Calculated properties

Crystal	Case	Functional	Remark	Initial-state oxygen 1s core-electron binding energy minus its mean value in the film without defects [eV]	O 1s binding energy shift in the initial-state approximation, relative to the same atom without the defect [eV]
amorphous InGaZnO₄ with a low mass density of 4.75 g cm⁻³	O atom (bonded to 3 In and 1 Zn; 3.03 Å from the defect) at an O vacancy holding one H (charge -1; as H on metal; the missing O was bonded to 3 In; nearest metals In at 2.0 Å, In at 2.2 Å, In at 2.3 Å, Ga at 3.2 Å and Zn at 3.6 Å)	DFT (r2SCAN)	not checked against measurements; a learned potential made the glass; it may ionize in a larger cell; metals trap two of the electrons, and in HSE06 such forms are almost never as stable as charge +1; without the cell's charged background, about 0.2 eV higher per unit of positive charge; with the core hole its sign may differ	0.14	0.03